First-principles data

crystal, system, theory, remark, result
aqueous [Hf(HO2)(OH)(H2O)5]²⁺ ion, "distorted dodecahedral, singlet, ligand bound by 1 O and 1 OH, protonated at coordinated O; ligand, in any protonation state: peroxide", B3LYP-D4/C-PCM with no outer waters, -, O-H bond length of the most positive H 0.972 Å; zero-point energy 399.7 kJ/mol; coordination number of Hf 8
water-solvated [NbOF2(OH)(H2O)2] complex, "distorted coordination octahedron, total spin 0", B3LYP-D4/C-PCM with no outer waters, -, O-H bond length of the most positive H 0.972 Å; zero-point energy 179.4 kJ/mol; coordination number of Nb 6
aqueous [Mn(HO2)2(H2O)4], "octahedral, sextet, ligand bound by 2 O, protonated at O ×2; ligand, in any protonation state: peroxide", B3LYP-D4/C-PCM with no outer waters, -, O-H bond length of the most positive H 0.971 Å; zero-point energy 337.7 kJ/mol; coordination number of Mn 6
aqueous [Ga(HO2)3(H2O)2], "trigonal bipyramidal, singlet, ligand bound by 3 O, protonated at O ×3; ligand, in any protonation state: peroxide", B3LYP-D4/C-PCM with no outer waters, -, O-H bond length of the most positive H 0.972 Å; zero-point energy 267.3 kJ/mol; coordination number of Ga 5
water-solvated [WO(C6H4O2)(OH)2(H2O)] complex, "distorted octahedral, singlet, ligand bound by 2 phenolic O; ligand, in any protonation state: catecholate", B3LYP-D4/C-PCM with no outer waters, -, O-H bond length of the most positive H 0.972 Å; zero-point energy 373.0 kJ/mol; coordination number of W 6
aqueous [TiO(NH3)(H2O)4]²⁺ ion, "octahedral, S = 0", B3LYP-D4/C-PCM with no outer waters, -, O-H bond length of the most positive H 0.972 Å; zero-point energy 366.5 kJ/mol; coordination number of Ti 6
aqueous [In(H2PO4)(H2O)5]²⁺ ion, "octahedral, singlet, ligand bound by 1 phosphoryl O, protonated at phosphoryl O ×2; ligand, in any protonation state: phosphate", B3LYP-D4/C-PCM with no outer waters, -, O-H bond length of the most positive H 0.974 Å; zero-point energy 429.1 kJ/mol; coordination number of In 6
aqueous [Co(CH4N2O)(H2O)5]²⁺, "octahedral, quartet, ligand bound by 1 carbonyl O; ligand, in any protonation state: urea", B3LYP-D4/C-PCM with no outer waters, -, O-H bond length of the most positive H 0.971 Å; zero-point energy 490.4 kJ/mol; coordination number of Co 6
aqueous C4H4O6²⁻, "singlet, protonated at alcohol O ×2; ligand, in any protonation state: L-tartrate", B3LYP-D4/C-PCM with no outer waters, -, O-H bond length of the most positive H 0.979 Å; zero-point energy 233.3 kJ/mol
aqueous [IrCl(H2O)5]²⁺ ion, "octahedral, S = 0", B3LYP-D4/C-PCM with no outer waters, a structure keeps a stray imaginary mode, O-H bond length of the most positive H 0.976 Å; zero-point energy 343.9 kJ/mol; coordination number of Ir 6
aqueous [Zr(CH3O3S)(OH)3(H2O)2], "distorted octahedral, singlet, ligand bound by 1 sulfuryl O; ligand, in any protonation state: methanesulfonate", B3LYP-D4/C-PCM with no outer waters, -, O-H bond length of the most positive H 0.971 Å; zero-point energy 358.1 kJ/mol; coordination number of Zr 6
aqueous [AuBr(H2O)3]²⁺ ion, singlet with a square-planar ligand arrangement, B3LYP-D4/C-PCM with no outer waters, -, O-H bond length of the most positive H 0.982 Å; zero-point energy 208.6 kJ/mol; coordination number of Au 4
aqueous [Sn(HPO4)(OH)4(H2O)]²⁻, "octahedral, singlet, ligand bound by 1 phosphoryl O, protonated at phosphoryl O; ligand, in any protonation state: phosphate", B3LYP-D4/C-PCM with no outer waters, -, O-H bond length of the most positive H 0.971 Å; zero-point energy 272.3 kJ/mol; coordination number of Sn 6
aqueous [Mg(C2O4)(H2O)4], "octahedral, singlet, ligand bound by 2 carboxyl O; ligand, in any protonation state: oxalate", B3LYP-D4/C-PCM with no outer waters, -, O-H bond length of the most positive H 0.971 Å; zero-point energy 322.3 kJ/mol; coordination number of Mg 6
[VO(C6H7O7)(OH)(H2O)]+ in water, "distorted octahedral, singlet, ligand bound by 1 alcohol O and 2 carboxyl O, protonated at carboxyl O ×3; ligand, in any protonation state: citrate", B3LYP-D4/C-PCM with no outer waters, -, O-H bond length of the most positive H 0.973 Å; zero-point energy 487.3 kJ/mol; coordination number of V 6
aqueous [Cu(HPO4)(H2O)4], "square pyramidal, doublet, ligand bound by 1 phosphoryl O, protonated at phosphoryl O; ligand, in any protonation state: phosphate", B3LYP-D4/C-PCM with no outer waters, -, O-H bond length of the most positive H 0.972 Å; zero-point energy 334.5 kJ/mol; coordination number of Cu 5
[Ga(HO2)2(H2O)4]+ in water, "octahedral, singlet, ligand bound by 2 O, protonated at O ×2; ligand, in any protonation state: peroxide", B3LYP-D4/C-PCM with no outer waters, -, O-H bond length of the most positive H 0.973 Å; zero-point energy 354.3 kJ/mol; coordination number of Ga 6
aqueous [Ce(OH)(H2O)7]²⁺ ion, "dodecahedral, doublet", B3LYP-D4/C-PCM with no outer waters, -, O-H bond length of the most positive H 0.970 Å; zero-point energy 461.0 kJ/mol; coordination number of Ce 8
[ZnBr(H2O)5]+ in water, "octahedral, S = 0", B3LYP-D4/C-PCM with no outer waters, -, O-H bond length of the most positive H 0.971 Å; zero-point energy 321.1 kJ/mol; coordination number of Zn 6
[Co(C2H3O2)(H2O)5]+ in water, "octahedral, quartet, ligand bound by 1 carboxyl O; ligand, in any protonation state: acetate", B3LYP-D4/C-PCM with no outer waters, -, O-H bond length of the most positive H 0.971 Å; zero-point energy 453.3 kJ/mol; coordination number of Co 6
RuO(O2)(OH)3⁻ (aq), "trigonal bipyramidal, triplet, ligand bound by 1 O; ligand, in any protonation state: peroxide", B3LYP-D4/C-PCM with no outer waters, "a ligand is largely a radical, so the oxidation state is only formal", O-H bond length of the most positive H 0.976 Å; zero-point energy 130.7 kJ/mol; coordination number of Ru 5
Ru(C2H3N3)(H2O)5³⁺ (aq), "octahedral, doublet, ligand bound by 1 ring N, protonated at ring N; ligand, in any protonation state: 1,2,4-triazole", B3LYP-D4/C-PCM with no outer waters, -, O-H bond length of the most positive H 0.975 Å; zero-point energy 504.7 kJ/mol; coordination number of Ru 6
[Fe(C2H3O2)(OH)(H2O)4]+ in water, "octahedral, sextet, ligand bound by 1 carboxyl O; ligand, in any protonation state: acetate", B3LYP-D4/C-PCM with no outer waters, -, O-H bond length of the most positive H 0.972 Å; zero-point energy 423.5 kJ/mol; coordination number of Fe 6
water-solvated [Sc(HO2)3(H2O)3] complex, "distorted dodecahedral, singlet, ligand bound by 3 O and 2 OH, protonated at O and coordinated O ×2; ligand, in any protonation state: peroxide", B3LYP-D4/C-PCM with no outer waters, -, O-H bond length of the most positive H 0.970 Å; zero-point energy 325.8 kJ/mol; coordination number of Sc 8